Calculated properties

K2Cu intermetallic (space group P6/mmm) / HSE / elastic constant C44 0.64 GPa
Ti4FeAu intermetallic (space group P4/mmm) / SevenNet-0 (machine-learned potential) / elastic constant C44 39.79 GPa / Poisson's ratio (Hill average) 0.405 / longitudinal speed of sound in a polycrystal 4.837 km/s / transverse speed of sound in a polycrystal 1.936 km/s / elastic Debye temperature 261.0 K
Hg3Zn3Se5Te (space group P3m1) / GGA-PBEsol / elastic constant C44 15.80 GPa / Poisson's ratio (Hill average) 0.350 / longitudinal speed of sound in a polycrystal 3.358 km/s / transverse speed of sound in a polycrystal 1.615 km/s / elastic Debye temperature 181.1 K
Mo6Al7 intermetallic (space group R-3m) / EAM (force field) (remark: doubtful: it relaxed to a cell whose proportions differ from the given one's by over 8%) / elastic constant C44 60.10 GPa / Poisson's ratio (Hill average) 0.320 / longitudinal speed of sound in a polycrystal 6.531 km/s / transverse speed of sound in a polycrystal 3.363 km/s / elastic Debye temperature 442.8 K